uncovered (010) surface of beta-phase Ga2O3, etch step SOCl2(g) → Cl (on 2 Ga) + SOCl (on 1 Ga and 1 O) (SOCl2 breaking its S-Cl bond), A_cell = 1.37 nm² / r2SCAN+rVV10 (remark: the surface is metastable, as it has a lower form; so low a frequency is only rough) / transition-state imaginary frequency ν‡ (lower limit) 71 1/cm
hydroxylated rutile SnO2(110) with 4.7 terminal OH and 4.7 bridging OH per nm², reaction O-Ga(NMe2)2* + H2O → O-Ga(NMe2)(OH)* + HNMe2 (co-reactant's ligand exchange; following O-H* + Ga(NMe2)3 → O-Ga(NMe2)2* + HNMe2; the grafted Ga is bonded to one O and one OH of the surface), in-plane supercell area 1.29 nm² / r2SCAN+rVV10 (remark: sensitive to the slab's thickness; the reference surface relaxed to a lower form; the starting surface has a lower form; the surface rearranged as it relaxed) / lower bound on the magnitude of the imaginary frequency at the transition state 650 1/cm